Calculated properties

## magnesium tin nitride (MgSnN2) (space group P3m1), (11-20) surface, d_slab = 5.2 Å
vdW-DF2 results
remark: doubtful: it includes the strain energy of another functional's geometry
surface energy σ: 1.32 J/m2

## rutile SnO2 (space group P42/mnm), (110) surface, 10.1 Å film
SCAN results
ionization energy: 7.60 eV
expt.: SnO2 (P42/mnm): ionisation energy 8.6 eV

## bismuth tellurochloride (BiTeCl) (space group P63mc), free-standing 2D crystal, 3-layer
PBE+D3(BJ) results
remark: doubtful
electron affinity: 6.58 eV

## CdSe4TiZn (space group I-4), Hg substitutional on Cd, -3% (001) epitaxial strain, dopant fraction 1/5
PBEsol results
a-axis lattice constant: 5.401 angstrom
length of lattice vector c: 11.80 angstrom
mean distance between the dopant and its 4 nearest neighbours: 2.641 angstrom
volume change per atom: -0.069 %

## Al4TaTi (space group Amm2)
r2SCAN+SOC results
N(E) within ~0.2 eV of EF: 0.392 states/eV per atom

## (0 1 0) CoGePtSi surface (space group Pmc21), d_slab = 6.0 Å
r2SCAN+rVV10 results
remark: doubtful: it includes the strain energy of another functional's geometry
surface energy σ: 2.19 J/m2

## (1 0 0) NbSi4Ti surface (space group Pmma), d_slab = 3.6 Å
LDA results
remark: doubtful: it includes the strain energy of another functional's geometry
surface energy σ: 2.05 J/m2

## MnMoO4 (space group P2/c)
LDA results
remark: not the ground state
a-axis lattice constant: 4.454 angstrom
cell parameter along the b axis: 5.410 angstrom
length of lattice vector c: 4.741 angstrom
ρ_calc: 6.249 g/cc
average nearest-neighbour interatomic distance: 1.867 angstrom
β (conventional cell): 91.07 deg
expt.: MnMoO4 (monoclinic, C2/m): density 4.05 g/cm³ (298 K)